Simulation summary

Task: estimate the HSE12s result for the (10-10) surface of V2FePt6 (space group P-62m) (6.4 Å film) (remark: not the ground state).
Answer: net magnetic moment 0.99 μB/atom

Q: What does optB88-vdW give for a neutral As vacancy in In7P2As2Sb3 (space group I-4m2) (28-atom cell)?
A: The calculated gap between filled and empty levels is 0.000 eV.